When Ta2O5 (010) (Cmmm) (19.7 Å slab) is calculated with PBEsol (remark: doubtful: it includes the strain energy of another functional's geometry), the surface energy is 0.8 J/m². We ran PET-MAD-S 1.6 (machine-learned potential) on RbNaF2 (110) (P4/mmm) (10.6 Å slab) and found that its surface energy is 0.0 J/m². When VMoN2 (10-10) (P-3m1) (7.2 Å slab) is calculated with PBE (remark: doubtful: it includes the strain energy of another functional's geometry), the surface energy is 2.1 J/m². When WGe2 (100) (I4/mmm) (5.0 Å slab) is calculated with PBE (remark: doubtful: it includes the strain energy of another functional's geometry), the surface energy is 1.6 J/m². We ran PBE+D3 on phenacite-type Ge3N4 (0001) (7.7 Å slab) and found that its surface energy is 2.1 J/m². We ran r2SCAN on the (0001) surface of Cu3Sn (P63/mmc) (4.3 Å film) and found that its surface energy is 1.0 J/m². When ZrSiS (100) (P4/nmm) (3.5 Å slab) is calculated with PET-MAD-S 1.6 (machine-learned potential), the surface energy is 1.0 J/m². When MgCd2S3 (010) (Imm2) (12.2 Å slab) is calculated with r2SCAN, the surface energy is 0.5 J/m². When the (001) surface of scheelite-type RbTcO4 (I41/a) (9.8 Å film) is calculated with PBE, the surface energy is 0.2 J/m². We ran PBE+D2 on a (110)-oriented surface of sinoite (Si2N2O) (4.7 Å slab) (remark: doubtful: it includes the strain energy of another functional's geometry) and found that its surface energy is 1.9 J/m². We ran PBE on α-Zr (11-20) (P63/mmc) (9.7 Å slab) and found that its surface energy is 1.6 J/m². Experimentally, Zr (α (hcp), P63/mmc) has a mean surface energy of 1.9 J/m². We ran BLYP on LaAsO3 (001) (P21/m) (6.1 Å slab) (remark: doubtful: it includes the strain energy of another functional's geometry) and found that its surface energy is 0.3 J/m².